PET-OMat-S (machine-learned potential) predicts that CaZn5Se6 [C2/m] (remark: without LO-TO splitting) has a highest-frequency Γ mode without LO–TO splitting of 216 cm⁻¹.
MACE-MPA-0 (machine-learned potential) gives TiPtNiRu [#216] an E_f of -0.3 eV/atom.
AM05 gives Hf5C4O [#166] (uniaxial [11-20] strain of -2%) an electronic DOS in a window of about ±0.2 eV centered on the Fermi energy of 0.275 states/eV per atom.
DFT-PBEsol predicts that GaPdCa [#14] (+3% (100) biaxial strain) has a theoretical band gap of 0.0 eV.